According to r2SCAN meta-GGA, ScNb3N4 [Pm-3m] has a net moment of 0.00 μB per atom. At the r2SCAN meta-GGA level, NiO2 [P2/m, monoclinic] shows a volume of 9.0 Å³ per atom. According to HSEsol, BaYTa2N5 [P4/mmm, tetragonal] has a density of 8.92 g/cm³ and an energy above competing phases of -8 meV/atom. At the r2SCAN+rVV10 level, the (112) surface of Ta2Fe2SnTe [P-4m2] (no spin) shows a work function of 4.28 eV.